DFT results

## SnSiO4 (#65), ε_biax = +1.5% in the (010) plane, all other strains zero
PET-MAD-S 1.6 (machine-learned potential) results
E_strained − E_unstrained: 10.38 meV/atom
direction-averaged in-plane stress σ_ip (positive for tension): 10.86 GPa

## BiNiO3 (#161), +3% isotropic strain within the (11-20) plane
SevenNet-l3i5 (machine-learned potential) results
E_strained − E_unstrained: 11.15 meV/atom
direction-averaged in-plane stress σ_ip (positive for tension): 4.636 GPa

## LaPbAlTiO6 (#216), uniaxially strained by +2% along [001]
GGA-PBEsol results
E_strained − E_unstrained: 3.060 meV/atom
uniaxial stress (tension positive): 4.369 GPa

## NiAs-type PtSb, -2% isotropic strain within the (0001) plane
PET-OMAD-S (machine-learned potential) results
E_strained − E_unstrained: 8.917 meV/atom
direction-averaged in-plane stress σ_ip (positive for tension): -3.474 GPa

## ZrTi3Te4P2, sheet, isotropic in-plane strain of +4.5%
PET-OMat-S (machine-learned potential) results
E_strained − E_unstrained: 33.89 meV/atom
average in-plane stress (tensile positive): 4.803 N/m

## Li8HfO6 (R-3), +1.2% biaxial strain in the (0001) plane
PET-OMAD-S (machine-learned potential) results
E_strained − E_unstrained: 1.560 meV/atom
direction-averaged in-plane stress σ_ip (positive for tension): 2.338 GPa

## TiNbCu3 (#107), sheared by +2.25% between the [110] and [001] axes
PET-OMat-S (machine-learned potential) results
E_strained − E_unstrained: 1.660 meV/atom
shear stress: 1.666 GPa

## Al3As2Sb (#44), +2% isotropic strain within the (001) plane
GGA-PBEsol results
E_strained − E_unstrained: 5.651 meV/atom
direction-averaged in-plane stress σ_ip (positive for tension): 1.802 GPa